{"compound": "O vacancy–N complex near the amorphous Al2O3/bixbyite In2O3(001) interface", "system": "7.3 Å into the bixbyite In2O3 from interface 1", "method": "HISS", "remark": "one site in one model; includes a wider rearrangement of the stack; the same calculation in HSE06 missed its lab check", "ε(+3/+2) − E_VBM of bixbyite In2O3 [eV]": 1.59}